{"formula": "Sr6TiMnSn2O14", "sg": "Amm2", "xc": "BEEF-vdW", "remark": "doubtful: it includes the strain energy of another functional's geometry", "ΔH_mix relative to Sr3MnSnO7 (I4mm) and Sr3TiSnO7 (I4mm) [meV/atom]": -5.858}